Computed values

| formula | symmetry | system | method | remark | density of states within about 0.2 eV of the Fermi level [states/eV per atom] |
|---|---|---|---|---|---|
| TaVN2 | P4/mmm | on the lattice of TaNbN2 | SCAN | doubtful | 0.761 |
| cubic CN3Zr4 | Pm-3m | - | rSCAN | - | 0.279 |